| formula | symmetry | system | functional | result | expt. |
|---|---|---|---|---|---|
| cuprous oxide | Pn$\bar{3}$m | (111) slab, 9.8 Å slab | r2SCAN | theoretical band gap 0.70 eV | bulk Cu2O (cuprite, Pn-3m): band gap = 2.17 eV |
| ordered Al$_{0.5}$In$_{0.5}$N | Cm | - | LDA | volume 12.5 Å³ per atom | - |
| ordered W$_{0.25}$Mo$_{0.75}$ | R$\bar{3}$m | (0001) slab, 3.7 Å slab | PBEsol | work function 4.18 eV | - |
| cobalt | Fm$\bar{3}$m | (110) slab, 5.0 Å slab | PBE | net moment 1.72 μB per atom | - |